Computed values

Zr2TiSiO8 (Cmmm), under uniaxial strain of -1% in the [100] direction by r2SCAN => hole mass (harmonic mean over directions) 1.946 m_e, energy relative to the unstrained cell 1.308 meV/atom, uniaxial stress, positive in tension -3.850 GPa
Mg4GeSiO8 (P3m1), under uniaxial strain of -1.6% in the [0001] direction by r2SCAN => hole mass (harmonic mean over directions) 3.575 m_e, energy relative to the unstrained cell 2.908 meV/atom, uniaxial stress, positive in tension -5.185 GPa
Ca3SiSe (Imma) by r2SCAN => hole mass (harmonic mean over directions) 0.683 m_e
GaAlN2 (Pm) by PBEsol (remark: doubtful) => hole mass (harmonic mean over directions) 0.848 m_e
Sc2InN3 (Immm) by PBE (remark: doubtful) => hole mass (harmonic mean over directions) 0.586 m_e
NaAuC2N2 (R-3), at a pressure of 2.5 GPa by r2SCAN (remark: doubtful) => hole mass (harmonic mean over directions) 0.278 m_e
CdZnSe2 (P63mc) by vdW-DF-C09 => hole mass (harmonic mean over directions) 0.220 m_e
InGaAlP3 (Cm) by PBE+D3(BJ) => hole mass (harmonic mean over directions) 0.249 m_e
GeSi4C5 (R3m) by optB88-vdW => hole mass (harmonic mean over directions) 0.527 m_e
HfZrGe2O8 (C222) by PBE (remark: doubtful) => hole mass (harmonic mean over directions) 5.464 m_e
BeCrN2 (P63/mmc) by PBEsol => hole mass (harmonic mean over directions) 0.881 m_e
CsNa2CuSe2 (P4mm) by LDA => hole mass (harmonic mean over directions) 0.971 m_e
Li2TaNbO6 (R3), biaxial ε∥ = +1.2%, (0001) plane by PBE => hole mass (harmonic mean over directions) 1.978 m_e, energy relative to the unstrained cell 2.801 meV/atom, mean in-plane stress, positive in tension 3.594 GPa
Na2MgC2O6 (R-3) by PBEsol (remark: doubtful) => hole mass (harmonic mean over directions) 6.838 m_e
Ba5Cl2Br8 (P4/n) by PBE (remark: doubtful) => hole mass (harmonic mean over directions) 1.603 m_e
Zn2SeTe (P3m1) by PBE => hole mass (harmonic mean over directions) 0.195 m_e
Ga4P3As (Amm2), at 6 GPa by PBE+D3 => hole mass (harmonic mean over directions) 0.199 m_e
CdBeSeTe (P3m1) by PBE => hole mass (harmonic mean over directions) 0.296 m_e
W3MoO12 (P4mm), at a pressure of 4 GPa by PBE (remark: doubtful) => hole mass (harmonic mean over directions) 1.647 m_e
SbScSe2Te (R3m) by PBE+D3(BJ) => hole mass (harmonic mean over directions) 0.501 m_e
ScGa2AlN4 (P3m1), biaxial ε∥ = +2.4%, (0001) plane by LDA => hole mass (harmonic mean over directions) 1.710 m_e
WMoS2Se2 (P-3m1), under uniaxial strain of -0.5% in the [1-100] direction by PBE+D3(BJ) => hole mass (harmonic mean over directions) 1.057 m_e, energy relative to the unstrained cell 0.329 meV/atom, uniaxial stress, positive in tension -1.045 GPa
LuYTa2O8 (C2) by RPBE => hole mass (harmonic mean over directions) 1.892 m_e
LaScAl2O6 (R32) by PW91 => hole mass (harmonic mean over directions) 1.008 m_e
B2S2Te (I41md) by mBJ => hole mass (harmonic mean over directions) 0.980 m_e
Zr4S5Se3, freestanding sheet, under an in-plane biaxial strain of +1.6% by PBEsol => hole mass (harmonic mean over directions) 0.217 m_e, energy relative to the unstrained cell 5.149 meV/atom, mean in-plane stress, positive in tension 1.328 N/m
BaPbTi2O6 (Amm2), at a pressure of 9 GPa by PBEsol (remark: doubtful) => hole mass (harmonic mean over directions) 0.804 m_e
trigonal Se (P3221), +1% uniaxial strain along [0001] by PBEsol+D3(BJ) (remark: doubtful: the gap is so narrow that the bands may be inverted) => hole mass (harmonic mean over directions) 0.161 m_e [experiment: unstrained Se (trigonal, P3121): hole mass 1.4 m_e (density-of-states)]
TiSiN2O (P21) by PBE+U (remark: doubtful) => hole mass (harmonic mean over directions) 2.515 m_e
Y2ScInN4 (R3m) by PBE => hole mass (harmonic mean over directions) 0.433 m_e
H2ZnSO5 (P-1) by mBJ (remark: doubtful: the differences between the cells may be largely numerical noise or rounding) => hole mass (harmonic mean over directions) 2.086 m_e
YScGaN3 (Imm2) by PBE => hole mass (harmonic mean over directions) 0.574 m_e